Simulation summary

| Formula | Symmetry | System | Functional | Calculated VBM–CBM gap [eV] |
|---|---|---|---|---|
| C20H14S2 | P21/c | at 2 GPa | DD-RSH-CAM | 2.29 |
| C6H2F4O2 | P21/c | +1% biaxial strain in the (010) plane | HSE06+D3(BJ) | 4.34 |
| AgBaN | C2/c | -1.2% uniaxial strain along [010] | PBE0 | 1.80 |
| CrIr3 | Pm-3m | +2.25% shear strain between [110] and [001] | HSE06 | 0.00 |